[r2SCAN] Cu2AgZn (Cmcm): Cu–Zn nearest-neighbor distance = 2.57 angstrom, Ag–Zn nearest-neighbor distance = 2.67 angstrom
[r2SCAN] MgCu14Ga (Amm2, orthorhombic): 3d-projected local density of states at the Fermi level per eV per copper atom = 0.11, 4s-projected local density of states at the Fermi level per eV per gallium atom = 0.086, 4p-projected local density of states at the Fermi level per eV per gallium atom = 0.51
[r2SCAN] TiNb6Au (Amm2): number of 3d electrons per titanium atom in filled states = 2.8, centroid of the occupied Ti 3d PDOS (EF = 0) = -1.31 eV, number of 4d electrons per niobium atom in filled states = 4.3, centroid of the occupied Nb 4d PDOS (EF = 0) = -1.80 eV, number of 5d electrons per gold atom in filled states = 9.4, centroid of the occupied Au 5d PDOS (EF = 0) = -5.49 eV
[r2SCAN] Ba2Mg2SnSi (P4mm, tetragonal): number of 5p electrons per barium atom in filled states = 6.0, centroid of the occupied Ba 5p PDOS (EF = 0) = -14.22 eV, number of 5s electrons per tin atom in filled states = 1.7, centroid of the occupied Sn 5s PDOS (EF = 0) = -7.21 eV, number of 5p electrons per tin atom in filled states = 4.5, centroid of the occupied Sn 5p PDOS (EF = 0) = -1.77 eV